Calculations on AgAlTe2 (silver aluminium telluride) (I-42d, no. 122) with r²SCAN+rVV10 yield a (001) surface energy (lowest-energy termination) of 0.502 J m-2.